* Na2ThOs4Si2P2 [Immm, no. 71]: r2SCAN D_calc 10.72 g/cm^3, decomposition energy (negative if stable) 417 meV/atom, cohesive energy E_c 5.36 eV per atom, electronic density of states at the Fermi level N(E_F) 0.50 per eV per atom
* Mo7Tc2Sn [Cmcm, no. 63], spin-unpolarized: r2SCAN+rVV10 D_calc 10.15 g/cm^3, cohesive energy E_c 5.86 eV per atom, electronic density of states at the Fermi level N(E_F) 0.608 per eV per atom
* Mg32TeSe25S6 [P3m1, no. 156]: r2SCAN D_calc 3.09 g/cm^3, decomposition energy (negative if stable) 9 meV/atom, cohesive energy E_c 3.64 eV per atom
* Er2Mg2Ru [I4/mmm, no. 139]: r2SCAN D_calc 6.95 g/cm^3, electronic density of states at the Fermi level N(E_F) 0.46 per eV per atom
* Sr3Nb4O12 [Pmma, no. 51]: r2SCAN D_calc 5.37 g/cm^3, decomposition energy (negative if stable) -1 meV/atom, cohesive energy E_c 6.56 eV per atom, electronic density of states at the Fermi level N(E_F) 0.22 per eV per atom
* GaZrSe3 [P-3m1]: r2SCAN+rVV10 D_calc 5.26 g/cm^3, decomposition energy (negative if stable) 2 meV/atom, cohesive energy E_c 4.63 eV per atom
* Ta2WN3 [P-62m]: r2SCAN D_calc 14.52 g/cm^3, decomposition energy (negative if stable) 76 meV/atom, cohesive energy E_c 7.37 eV per atom, electronic density of states at the Fermi level N(E_F) 0.46 per eV per atom
* Nb2WO8 [Pmmn, no. 59]: r2SCAN D_calc 5.37 g/cm^3, decomposition energy (negative if stable) 13 meV/atom, cohesive energy E_c 6.63 eV per atom
* K4Sc14Se21 [C2/m, no. 12]: r2SCAN D_calc 4.03 g/cm^3, decomposition energy (negative if stable) 23 meV/atom, cohesive energy E_c 4.80 eV per atom, electronic density of states at the Fermi level N(E_F) 0.29 per eV per atom
* RbMgBi [P4/nmm, no. 129]: r2SCAN+rVV10 D_calc 5.02 g/cm^3, decomposition energy (negative if stable) -148 meV/atom, cohesive energy E_c 2.35 eV per atom
* Sr3GeO5 [Pa-3]: r2SCAN+rVV10 D_calc 5.05 g/cm^3, decomposition energy (negative if stable) 25 meV/atom, cohesive energy E_c 5.52 eV per atom
* CoNi2OsIr2Pt4 [P4mm, no. 99]: r2SCAN D_calc 18.56 g/cm^3, decomposition energy (negative if stable) 23 meV/atom, cohesive energy E_c 5.99 eV per atom, electronic density of states at the Fermi level N(E_F) 0.85 per eV per atom
* Sr23ZnZr4O32 [Cm, no. 8]: PBE0 D_calc 4.75 g/cm^3, decomposition energy (negative if stable) 29 meV/atom
* NaMg11Hf11TiB48 [P6/mmm, no. 191]: r2SCAN D_calc 6.62 g/cm^3, cohesive energy E_c 6.02 eV per atom, electronic density of states at the Fermi level N(E_F) 0.115 per eV per atom
* A15 Mo3Si: r2SCAN D_calc 9.00 g/cm^3, decomposition energy (negative if stable) -64 meV/atom, cohesive energy E_c 5.71 eV per atom, electronic density of states at the Fermi level N(E_F) 0.44 per eV per atom [experiment: density = 8.97 g/cm³ (A15, X-ray)]
* HfAl2 [Fd-3m, no. 227]: r2SCAN D_calc 7.52 g/cm^3, decomposition energy (negative if stable) -47 meV/atom, cohesive energy E_c 5.02 eV per atom, electronic density of states at the Fermi level N(E_F) 0.23 per eV per atom [experiment: HfAl2 (P63/mmc): density = 7.532 g/cm³ (X-ray)]